Simulation summary

Zr2CoRu in P4/mmm by r²SCAN => DOS(EF) 0.46 per eV per atom
orthorhombic CaNiAl3 in Pnma by r²SCAN => DOS(EF) 0.31 per eV per atom
hexagonal LaWGe3 in P63/mmc by r²SCAN => DOS(EF) 0.26 per eV per atom
Ni2CuSb in Fm-3m by r²SCAN => DOS(EF) 0.47 per eV per atom
La6NiIr3 in P21/m by r²SCAN => DOS(EF) 0.66 per eV per atom
tetragonal Y4TlIn3 in P4/mmm by r²SCAN => DOS(EF) 0.54 per eV per atom
Ta5S8 in P312 by r2SCAN+rVV10 => DOS(EF) 0.25 per eV per atom
tetragonal MgPd2Cu in I4/mmm by r²SCAN => DOS(EF) 0.22 per eV per atom